| Formula | Symmetry | System | Theory | Remark | Result | experimental value |
|---|---|---|---|---|---|---|
| cuprite (copper(I) oxide) | - | Te on the Cu site, 1 in 16 | hybrid DFT (HSE06) | - | calculated largest eigenvalue gap in the neighborhood of the Fermi level 1.230 eV; calculated energy of the lowest unoccupied state relative to the highest occupied state 0.000 eV | undoped Cu2O (cuprite, Pn-3m): band gap = 2.17 eV |
| Ag<sub>2</sub>WSe<sub>4</sub> | - | Nb on the W site in a sheet, 1 in 4 | DFT (r2SCAN) | - | calculated largest eigenvalue gap in the neighborhood of the Fermi level 1.219 eV; calculated energy of the lowest unoccupied state relative to the highest occupied state 0.000 eV | - |
| Na<sub>2</sub>HgBr<sub>4</sub> | Cmmm | neutral Hg antisite on the Na site, 28-atom cell | evGW0@r2SCAN | doubtful | calculated largest eigenvalue gap in the neighborhood of the Fermi level 1.603 eV | - |
| MgPbSn<sub>4</sub>Se<sub>6</sub> | P2/m | neutral Se vacancy (site 4 of 4), 24-atom cell | hybrid DFT (HSE06) | - | calculated largest eigenvalue gap in the neighborhood of the Fermi level 0.322 eV; calculated energy of the lowest unoccupied state relative to the highest occupied state 0.322 eV | - |